DFT results

crystal, system, functional, remark, activation barrier (from the adsorbed state) [eV], transition-state energy (relative to the separated reactants) [eV], reverse barrier (from the adsorbed products) [eV], "overall barrier (largest rise from any state to a later one, desorption included) [eV]"
"Si(100)-(2×1), with one H on each dimer atom", "reaction Si-H* + B(OEt)3 → Si-B(OEt)2* + EtOH (ligand exchange on a hydrogen-ended surface), 1.18 nm² cell", rev-vdW-DF2//r2SCAN+rVV10, not checked against measurements, 1.85, 1.29, 0.64, 1.85